r2SCAN+U+rVV10 gives NiGeTeO6 (P42nm) a formation enthalpy of -1.47 eV per atom.
DFT (r2SCAN) predicts that gamma-zirconium monohydride has a formation enthalpy of -0.49 eV per atom.